Calculated properties

Crystal	Case	Method	Remark	Result
B replacing Ga at the 180° (101̄0) DW in wurtzite-phase GaN	IDB* zigzag wall, q = 0, 99 Å² of wall per defect, wall kept planar as it moves	HSE06 on r2SCAN+rVV10 geometries	not checked against measurements	activation energy for the domain wall to step through the defect (easier direction) 3.166 eV; migration barrier for the domain-wall step through the defect, harder direction 3.186 eV; ΔE_barrier for the DW to pass the defect, overall, easier direction 3.615 eV; overall DW propagation barrier across the defect site (harder direction) 3.615 eV; ΔE‡ for motion of the undefected domain wall, same area of wall 3.425 eV
a vacancy of N at the 180° domain wall on (10-10) in wurtzite AlN	the zigzag inversion boundary IDB*, at +4% biaxial strain across the polar axis, charge +1, one defect per 94 Å² of wall, wall moving held flat	r2SCAN+rVV10	not checked against measurements; uncorrected for its images' field, which can attract the wall	activation energy for the domain wall to step through the defect (easier direction) 1.744 eV; migration barrier for the domain-wall step through the defect, harder direction 1.916 eV; ΔE_barrier for the DW to pass the defect, overall, easier direction 2.165 eV; overall DW propagation barrier across the defect site (harder direction) 2.180 eV
Mg substituting for Hf paired with an O vacancy at the 180° domain wall on (010) in polar orthorhombic (Pca2₁) Hf₀.₅Zr₀.₅O₂	sign change of the tetragonal order parameter at a locally Pbca wall, polar sheets in register, layer-by-layer cation order along c, charge 0 defect at (x, y, z) = (0, 0, 0) and (0.25, -0.25, 0.25) of the nonpolar parent cell, 3-fold O site, one such defect every 53 Å² of wall, O crosses the metal plane during wall migration	r2SCAN+rVV10	not checked against measurements	activation energy for the domain wall to step through the defect (easier direction) 0.912 eV; migration barrier for the domain-wall step through the defect, harder direction 1.003 eV; ΔE_barrier for the DW to pass the defect, overall, easier direction 0.973 eV; overall DW propagation barrier across the defect site (harder direction) 1.003 eV; ΔE‡ for motion of the undefected domain wall, same area of wall 0.743 eV
N dopant on the O site at the 180° (110) domain wall in orthorhombic Pca2_1 Hf₀.₅Zr₀.₅O₂	with the tetragonal pattern reversed and the polar layers in register, cations ordered in planes that alternate along c, charge -1, defect at (0.25, 0.25, 0.25) of the non-polar parent's cell, 4-fold O site, one defect per 74 Å² of wall, wall moving with oxygen crossing the cation plane	r2SCAN+rVV10	not checked against measurements; depends on the cell's width; uncorrected for its images' field, which can attract the wall	activation energy for the domain wall to step through the defect (easier direction) 0.113 eV; migration barrier for the domain-wall step through the defect, harder direction 0.319 eV; ΔE_barrier for the DW to pass the defect, overall, easier direction 0.400 eV; overall DW propagation barrier across the defect site (harder direction) 0.420 eV
Ga dopant on the Zr site at the 180° (010) domain wall in orthorhombic Pca2_1 ZrO₂	tetragonal order parameter of opposite sign on the two sides, polar layers in registry, local Pbca stacking, charge q = -1, defect at (0, 0, 0) referred to the nonpolar parent cell, 54 Å² of wall per defect, wall moves by O shifting across the cation plane	r2SCAN+rVV10	not checked against measurements; uncorrected for its images' field, which can attract the wall	activation energy for the domain wall to step through the defect (easier direction) 0.595 eV; migration barrier for the domain-wall step through the defect, harder direction 0.766 eV; ΔE_barrier for the DW to pass the defect, overall, easier direction 0.833 eV; overall DW propagation barrier across the defect site (harder direction) 0.835 eV
La dopant on the Hf site at the 180° (010) domain wall in orthorhombic Pca2_1 HfO₂	tetragonal order parameter of opposite sign on the two sides, polar layers in registry, local Pbca stacking, charge q = -1, defect at (0, 0, 0) referred to the nonpolar parent cell, 53 Å² of wall per defect, wall moves by O shifting across the cation plane	r2SCAN+rVV10	not checked against measurements; uncorrected for its images' field, which can attract the wall	activation energy for the domain wall to step through the defect (easier direction) 0.805 eV; migration barrier for the domain-wall step through the defect, harder direction 0.903 eV; ΔE_barrier for the DW to pass the defect, overall, easier direction 0.955 eV; overall DW propagation barrier across the defect site (harder direction) 1.037 eV
protonic defect bonded to O at the (010) 180° domain wall of ferroelectric orthorhombic HfO₂ (space group Pca2₁)	with the tetragonal pattern reversed and the polar layers in register, which is locally Pbca, charge +1, defect at (0.25, 0.75, 0.25) of the non-polar parent's cell, 3-fold O site, one defect per 53 Å² of wall, wall moving with oxygen staying in its cation tetrahedron	r2SCAN+rVV10	not checked against measurements; a lower path may be missing; uncorrected for its images' field, which can attract the wall	activation energy for the domain wall to step through the defect (easier direction) 2.595 eV; migration barrier for the domain-wall step through the defect, harder direction 2.634 eV; ΔE_barrier for the DW to pass the defect, overall, easier direction 2.622 eV; overall DW propagation barrier across the defect site (harder direction) 2.634 eV
Hf in place of Al at the 180° domain wall on (21-30) in wurtzite AlN	an IDB* with a kink every 2½ cells, whose step moves those kinks, charge +1, one defect per 123 Å² of wall	PBEsol on r2SCAN+rVV10 geometries	not checked against measurements; uncorrected for its images' field, which can attract the wall	activation energy for the domain wall to step through the defect (easier direction) 0.979 eV; migration barrier for the domain-wall step through the defect, harder direction 0.986 eV; ΔE_barrier for the DW to pass the defect, overall, easier direction 1.456 eV; overall DW propagation barrier across the defect site (harder direction) 1.456 eV
P replacing N at the 180° (101̄0) DW in wurtzite-phase AlN	IDB* zigzag wall, q = 0, 93 Å² of wall per defect, wall kept planar as it moves	LDA on r2SCAN+rVV10 geometries	not checked against measurements	activation energy for the domain wall to step through the defect (easier direction) 3.110 eV; migration barrier for the domain-wall step through the defect, harder direction 3.175 eV; ΔE_barrier for the DW to pass the defect, overall, easier direction 3.252 eV; overall DW propagation barrier across the defect site (harder direction) 3.280 eV; ΔE‡ for motion of the undefected domain wall, same area of wall 2.976 eV
S in place of O at the 180° domain wall on (21-30) in wurtzite ZnO	an IDB* with a kink every 2½ cells, whose step moves those kinks, charge 0, one defect per 89 Å² of wall	LDA on r2SCAN+rVV10 geometries	not checked against measurements	activation energy for the domain wall to step through the defect (easier direction) 0.412 eV; migration barrier for the domain-wall step through the defect, harder direction 0.417 eV; ΔE_barrier for the DW to pass the defect, overall, easier direction 0.558 eV; overall DW propagation barrier across the defect site (harder direction) 0.573 eV; ΔE‡ for motion of the undefected domain wall, same area of wall 0.524 eV
scandium replacing aluminum paired with a vacancy of nitrogen at the 180-degree domain wall on (101̄0) in wurtzite AlN	IDB* (zigzag) domain wall, total defect charge q = +1, defect at x, y, z = (0.333, 0.667, 0) and (0.333, 0.667, 0.5) in the non-polar parent phase cell, one per 93 Å² of wall area, no bowing or kinks during wall motion	LDA on r2SCAN+rVV10 geometries	not checked against measurements; uncorrected for its images' field, which can attract the wall	activation energy for the domain wall to step through the defect (easier direction) 2.624 eV; migration barrier for the domain-wall step through the defect, harder direction 3.128 eV; ΔE_barrier for the DW to pass the defect, overall, easier direction 3.222 eV; overall DW propagation barrier across the defect site (harder direction) 3.473 eV
Y substituting for Hf paired with an O vacancy at the 180° domain wall on (110) in polar orthorhombic (Pca2₁) HfO₂	with the tetragonal pattern reversed and the polar layers in register, charge +1, defect at (0, 0, 0) and (0.25, -0.25, 0.25) of the non-polar parent's cell, 3-fold O site, one defect per 73 Å² of wall, wall moving with oxygen crossing the cation plane	LDA on r2SCAN+rVV10 geometries	not checked against measurements; depends on the cell's width; an upper bound; uncorrected for its images' field, which can attract the wall	activation energy for the domain wall to step through the defect (easier direction) 0.226 eV; migration barrier for the domain-wall step through the defect, harder direction 1.122 eV; ΔE_barrier for the DW to pass the defect, overall, easier direction 1.271 eV; overall DW propagation barrier across the defect site (harder direction) 1.271 eV
Zr replacing Ga at the 180° (213̄0) DW in wurtzite-phase GaN	IDB* with kinks 2.5 u.c. apart, migration step = shift of the existing kinks, q = +1, A_wall = 87 Å² per defect	LDA on r2SCAN+rVV10 geometries	not checked against measurements; uncorrected for its images' field, which can attract the wall	activation energy for the domain wall to step through the defect (easier direction) 0.760 eV; migration barrier for the domain-wall step through the defect, harder direction 0.765 eV; ΔE_barrier for the DW to pass the defect, overall, easier direction 1.315 eV; overall DW propagation barrier across the defect site (harder direction) 1.340 eV
N in place of O at the 180° domain wall on (100) in tetragonal PbTiO3	with a and b clamped to SrTiO3, charge -1, defect at (0.5, 0, 0.5) of the non-polar parent's cell, one defect per 65 Å² of wall, wall moving held flat	r2SCAN on r2SCAN+rVV10 geometries	not checked against measurements; uncorrected for its images' field, which can attract the wall	activation energy for the domain wall to step through the defect (easier direction) 0.328 eV; migration barrier for the domain-wall step through the defect, harder direction 0.328 eV; ΔE_barrier for the DW to pass the defect, overall, easier direction 0.374 eV; overall DW propagation barrier across the defect site (harder direction) 0.374 eV
Y in place of Zr at the 180° domain wall on (100) in polar orthorhombic (Pca21) ZrO2	with the tetragonal pattern kept and the polar layers in register, charge -1, defect at (0, 0, 0) of the non-polar parent's cell, one defect per 51 Å² of wall, wall moving with oxygen staying in its cation tetrahedron	r2SCAN+rVV10	not checked against measurements; the fixed cell favours places midway through a step; depends on the cell's width; uncorrected for its images' field, which can attract the wall	activation energy for the domain wall to step through the defect (easier direction) 0.023 eV; migration barrier for the domain-wall step through the defect, harder direction 0.024 eV; ΔE_barrier for the DW to pass the defect, overall, easier direction 0.232 eV; overall DW propagation barrier across the defect site (harder direction) 0.237 eV
Mo_Nb defect at the (112̄0) 180° domain wall in R3c LiNbO₃	on the Y wall with the defect in charge state +1 at (0, 0, 0) of the paraelectric parent's rhombohedral cell, one defect every 82 Å² of wall	LDA on r2SCAN+rVV10 geometries	not checked against measurements; uncorrected for its images' field, which can attract the wall	activation energy for the domain wall to step through the defect (easier direction) 0.204 eV; migration barrier for the domain-wall step through the defect, harder direction 0.205 eV; ΔE_barrier for the DW to pass the defect, overall, easier direction 0.235 eV; overall DW propagation barrier across the defect site (harder direction) 0.237 eV
As replacing N at the 180° (213̄0) DW in wurtzite-phase GaN	IDB* with kinks 2.5 u.c. apart, migration step = shift of the existing kinks, q = 0, A_wall = 87 Å² per defect	r2SCAN on r2SCAN+rVV10 geometries	not checked against measurements	activation energy for the domain wall to step through the defect (easier direction) 0.911 eV; migration barrier for the domain-wall step through the defect, harder direction 0.920 eV; ΔE_barrier for the DW to pass the defect, overall, easier direction 1.278 eV; overall DW propagation barrier across the defect site (harder direction) 1.315 eV; ΔE‡ for motion of the undefected domain wall, same area of wall 1.135 eV
B in place of Al at the 180° domain wall on (11-20) in wurtzite AlN	the armchair inversion boundary, charge 0, one defect per 107 Å² of wall, wall moving held flat	PBEsol on r2SCAN+rVV10 geometries	not checked against measurements	activation energy for the domain wall to step through the defect (easier direction) 1.856 eV; migration barrier for the domain-wall step through the defect, harder direction 1.856 eV; ΔE_barrier for the DW to pass the defect, overall, easier direction 2.067 eV; overall DW propagation barrier across the defect site (harder direction) 2.067 eV; ΔE‡ for motion of the undefected domain wall, same area of wall 1.873 eV
C replacing N at the 180° (101̄0) DW in wurtzite-phase AlN	IDB* (zigzag), biaxial (0001) strain of +2%, defect charge state -1, areal density on the wall 1/(93 Å²), wall motion with no bowing or kinks allowed	LDA on r2SCAN+rVV10 geometries	not checked against measurements; uncorrected for its images' field, which can attract the wall	activation energy for the domain wall to step through the defect (easier direction) 2.237 eV; migration barrier for the domain-wall step through the defect, harder direction 2.263 eV; ΔE_barrier for the DW to pass the defect, overall, easier direction 2.416 eV; overall DW propagation barrier across the defect site (harder direction) 2.438 eV
Mg replacing Ga at the 180° (213̄0) DW in wurtzite-phase GaN	IDB* with kinks 2.5 u.c. apart, migration step = shift of the existing kinks, q = -1, A_wall = 87 Å² per defect	r2SCAN+rVV10	not checked against measurements; uncorrected for its images' field, which can attract the wall	activation energy for the domain wall to step through the defect (easier direction) 1.053 eV; migration barrier for the domain-wall step through the defect, harder direction 1.057 eV; ΔE_barrier for the DW to pass the defect, overall, easier direction 1.230 eV; overall DW propagation barrier across the defect site (harder direction) 1.290 eV
polar orthorhombic Pca2₁ Hf₀.₅Zr₀.₅O₂ with an O vacancy at the 180° domain wall on (110)	with the tetragonal pattern reversed and the polar layers in register, cations ordered in planes that alternate along c, charge 0, defect at (0.25, 0.25, 0.25) of the non-polar parent's cell, 4-fold O site, one defect per 74 Å² of wall, wall moving with oxygen crossing the cation plane	HSE06 on r2SCAN+rVV10 geometries	not checked against measurements; depends on the cell's width	activation energy for the domain wall to step through the defect (easier direction) 0.250 eV; migration barrier for the domain-wall step through the defect, harder direction 0.289 eV; ΔE_barrier for the DW to pass the defect, overall, easier direction 0.316 eV; overall DW propagation barrier across the defect site (harder direction) 0.342 eV; ΔE‡ for motion of the undefected domain wall, same area of wall 0.283 eV
Ta in place of Hf paired with N in place of O at the 180° domain wall on (010) in polar orthorhombic (Pca21) Hf0.5Zr0.5O2	sign change of the tetragonal order parameter at a locally Pbca wall, polar sheets in register, layer-by-layer cation order along c, charge 0 defect at (x, y, z) = (0, 0, 0) and (0.25, -0.25, -0.25) of the nonpolar parent cell, 3-fold O site, one such defect every 53 Å² of wall, O crosses the metal plane during wall migration	r2SCAN+rVV10	not checked against measurements	activation energy for the domain wall to step through the defect (easier direction) 0.763 eV; migration barrier for the domain-wall step through the defect, harder direction 1.060 eV; ΔE_barrier for the DW to pass the defect, overall, easier direction 0.763 eV; overall DW propagation barrier across the defect site (harder direction) 1.103 eV; ΔE‡ for motion of the undefected domain wall, same area of wall 0.743 eV
Y substituting for Al paired with O substituting for N at the 180° domain wall on (101̄0) in wurtzite AlN	IDB* (zigzag) domain wall, total defect charge q = +1, defect at x, y, z = (0.333, 0.667, 0) and (0.333, 0.667, -0.5) in the non-polar parent phase cell, one per 93 Å² of wall area, no bowing or kinks during wall motion	r2SCAN on r2SCAN+rVV10 geometries	not checked against measurements; uncorrected for its images' field, which can attract the wall	activation energy for the domain wall to step through the defect (easier direction) 3.616 eV; migration barrier for the domain-wall step through the defect, harder direction 3.811 eV; ΔE_barrier for the DW to pass the defect, overall, easier direction 3.811 eV; overall DW propagation barrier across the defect site (harder direction) 3.814 eV
Ba dopant on the Hf site at the 180° (010) domain wall in orthorhombic Pca2_1 Hf₀.₅Zr₀.₅O₂	cations ordered in alternating (001) layers, Pbca-type wall reversing the tetragonal pattern but keeping polar-layer registry, q = -2 defect on the (0, 0, 0) site of the paraelectric parent cell, one per 53 Å² of wall, switching path with O going through the cation plane	r2SCAN+rVV10	not checked against measurements; uncorrected for its images' field, which can attract the wall	activation energy for the domain wall to step through the defect (easier direction) 0.612 eV; migration barrier for the domain-wall step through the defect, harder direction 0.758 eV; ΔE_barrier for the DW to pass the defect, overall, easier direction 0.909 eV; overall DW propagation barrier across the defect site (harder direction) 1.055 eV
Mg substituting for Al paired with O substituting for N at the 180° domain wall on (101̄0) in wurtzite AlN	IDB* (zigzag) domain wall, total defect charge q = 0, defect at x, y, z = (0.333, 0.667, 0) and (0.333, 0.667, -0.5) in the non-polar parent phase cell, one per 93 Å² of wall area, no bowing or kinks during wall motion	r2SCAN on r2SCAN+rVV10 geometries	not checked against measurements	activation energy for the domain wall to step through the defect (easier direction) 3.062 eV; migration barrier for the domain-wall step through the defect, harder direction 3.227 eV; ΔE_barrier for the DW to pass the defect, overall, easier direction 3.289 eV; overall DW propagation barrier across the defect site (harder direction) 3.718 eV; ΔE‡ for motion of the undefected domain wall, same area of wall 3.110 eV
La dopant on the Hf site at the 180° (010) domain wall in orthorhombic Pca2_1 Hf₀.₅Zr₀.₅O₂	cations ordered in alternating (001) layers, Pbca-type wall reversing the tetragonal pattern but keeping polar-layer registry, q = -1 defect on the (0, 0, 0) site of the paraelectric parent cell, one per 53 Å² of wall, switching path with O going through the cation plane	PBEsol on r2SCAN+rVV10 geometries	not checked against measurements; uncorrected for its images' field, which can attract the wall	activation energy for the domain wall to step through the defect (easier direction) 0.737 eV; migration barrier for the domain-wall step through the defect, harder direction 0.820 eV; ΔE_barrier for the DW to pass the defect, overall, easier direction 0.838 eV; overall DW propagation barrier across the defect site (harder direction) 0.909 eV
O replacing N at the 180° (213̄0) DW in wurtzite-phase AlN	IDB* with kinks 2.5 u.c. apart, migration step = shift of the existing kinks, q = +1, A_wall = 123 Å² per defect	PBEsol on r2SCAN+rVV10 geometries	not checked against measurements; uncorrected for its images' field, which can attract the wall	activation energy for the domain wall to step through the defect (easier direction) 1.004 eV; migration barrier for the domain-wall step through the defect, harder direction 1.007 eV; ΔE_barrier for the DW to pass the defect, overall, easier direction 1.535 eV; overall DW propagation barrier across the defect site (harder direction) 1.547 eV
Ta replacing Al at the 180° (112̄0) DW in wurtzite-phase AlN	armchair inversion domain boundary, supercell charge +2, wall cross-section 107 Å² per defect, wall advancing without bending	LDA on r2SCAN+rVV10 geometries	not checked against measurements; uncorrected for its images' field, which can attract the wall	activation energy for the domain wall to step through the defect (easier direction) 1.572 eV; migration barrier for the domain-wall step through the defect, harder direction 1.572 eV; ΔE_barrier for the DW to pass the defect, overall, easier direction 1.994 eV; overall DW propagation barrier across the defect site (harder direction) 1.994 eV
Yb in place of Ga at the 180° domain wall on (10-10) in wurtzite GaN	the zigzag inversion boundary IDB*, charge 0, one defect per 99 Å² of wall, wall moving held flat	HSE06 on r2SCAN+rVV10 geometries	not checked against measurements	activation energy for the domain wall to step through the defect (easier direction) 3.371 eV; migration barrier for the domain-wall step through the defect, harder direction 3.541 eV; ΔE_barrier for the DW to pass the defect, overall, easier direction 3.530 eV; overall DW propagation barrier across the defect site (harder direction) 3.550 eV; ΔE‡ for motion of the undefected domain wall, same area of wall 3.425 eV
Al in place of Hf at the 180° domain wall on (010) in polar orthorhombic (Pca21) HfO2	with the tetragonal pattern reversed and the polar layers in register, which is locally Pbca, at +1% biaxial strain across the polar axis, charge -1, defect at (0, 0, 0) of the non-polar parent's cell, one defect per 53 Å² of wall, wall moving with oxygen crossing the cation plane	r2SCAN on r2SCAN+rVV10 geometries	not checked against measurements; uncorrected for its images' field, which can attract the wall	activation energy for the domain wall to step through the defect (easier direction) 0.657 eV; migration barrier for the domain-wall step through the defect, harder direction 0.952 eV; ΔE_barrier for the DW to pass the defect, overall, easier direction 1.239 eV; overall DW propagation barrier across the defect site (harder direction) 1.240 eV
Gd in place of Hf paired with a vacancy of O at the 180° domain wall on (010) in polar orthorhombic (Pca21) HfO2	with the tetragonal pattern reversed and the polar layers in register, which is locally Pbca, charge +1, defect at (0, 0, 0) and (0.25, -0.25, -0.25) of the non-polar parent's cell, 3-fold O site, one defect per 53 Å² of wall, wall moving with oxygen crossing the cation plane	PBEsol on r2SCAN+rVV10 geometries	not checked against measurements; the defect partly reverses its neighbours; the defect changes its form as the wall passes; a layer can be half reversed, so the wall's places are only nominal; the defect's form is only metastable; a lower path may be missing; uncorrected for its images' field, which can attract the wall	activation energy for the domain wall to step through the defect (easier direction) 1.003 eV; migration barrier for the domain-wall step through the defect, harder direction 1.204 eV; ΔE_barrier for the DW to pass the defect, overall, easier direction 1.228 eV; overall DW propagation barrier across the defect site (harder direction) 1.421 eV
N dopant on the O site at the 180° (010) domain wall in orthorhombic Pca2_1 ZrO₂	tetragonal order reversed and polar layers in registry across the DW (local Pbca structure), defect charge -1, site (0.25, 0.25, 0.25) of the nonpolar reference cell, O site coordination 4, 1 defect/54 Å² of DW, DW propagation by O displacement across the cation plane	r2SCAN+rVV10	not checked against measurements; uncorrected for its images' field, which can attract the wall	activation energy for the domain wall to step through the defect (easier direction) 0.666 eV; migration barrier for the domain-wall step through the defect, harder direction 0.673 eV; ΔE_barrier for the DW to pass the defect, overall, easier direction 0.733 eV; overall DW propagation barrier across the defect site (harder direction) 0.737 eV